Simulation summary

compound  symmetry  system  theory  remark  formation energy with the Fermi level at midgap [eV]
Ga2Te3  Cc  gallium vacancy defect (Vac_{Ga}), 4a site (0, 0.09, 0), most favorable growth conditions for the defect  r2SCAN+rVV10 with HSE06 band edges  -  0.75
MgSr2Ge2O7  P-42_1m  interstitial hydrogen atom (H_{i}), in the growth limit that most favours this defect  r2SCAN with HSE06 band edges  further charges may be stable  0.41